{"formula": "Ti(OiPr)4 adsorbed on bare InP(110)", "case": "undissociated, 0.51 molecules/nm²", "xc": "r2SCAN+rVV10", "minimum Ti-P distance between adsorbate Ti and surface P [Å]": 2.93, "minimum O-In distance between adsorbate O and surface In [Å]": 2.28, "largest change in d(Ti–O) from the free to the adsorbed molecule [Å]": 0.105, "largest change in d(C–O) from the free to the adsorbed molecule [Å]": 0.047}